baddeleyite-type HfO$_2$, N interstitial, charge +2, spin 1/2, about C1 symmetry, nucleus: Hf with 7 O at 2.06 to 2.27 Å and 1 N at 2.40 Å, 2.4 Å from the atom with the most spin by PBEsol on HSE06 geometries (remark: the isotropic part lacks core polarization) → isotropic ¹⁷⁷Hf hyperfine coupling a -6.74 MHz, axial ¹⁷⁷Hf hyperfine coupling b (A∥ = a + 2b) -0.52 MHz